{"compound": "Ag4 Cu1 S2", "space_group": "R-3m", "system": "(0001) facet, thickness t = 14.2 Å", "method": "r²SCAN", "remark": "doubtful: the average over energy may be far from the value at the Fermi level itself, and can even change the other way", "density of states within about 0.2 eV of the Fermi energy [states/eV per atom]": 0.408}
{"compound": "W1 Zn3 Zr4", "space_group": "P4/mmm", "system": "(110) facet, thickness t = 11.8 Å", "method": "HSEsol", "density of states within about 0.2 eV of the Fermi energy [states/eV per atom]": 0.613}
{"compound": "Co1 Ge1 Ni1 Zn1", "space_group": "F-43m", "system": "(110) facet, thickness t = 8.1 Å", "method": "r2SCAN+rVV10", "density of states within about 0.2 eV of the Fermi energy [states/eV per atom]": 0.415, "spin polarisation of the electronic states near the Fermi level [%]": 3.72, "maximum spin magnetic moment on a single atom [μ_B]": 1.519}
{"compound": "Cu1 La2 Ni1 O6", "space_group": "R-3", "system": "(11-20) facet, thickness t = 5.4 Å", "method": "r²SCAN", "density of states within about 0.2 eV of the Fermi energy [states/eV per atom]": 0.303, "spin polarisation of the electronic states near the Fermi level [%]": -39.48, "maximum spin magnetic moment on a single atom [μ_B]": 0.885}